Simulation summary

BiIn5 (Cmmm) by r2SCAN → width of the hyperbolic frequency range 0.00 eV, mean imaginary part of the interband dielectric function from 800 to 2500 nm 80
Eu (Cmme) by r2SCAN → width of the hyperbolic frequency range 0.00 eV, mean imaginary part of the interband dielectric function from 800 to 2500 nm 27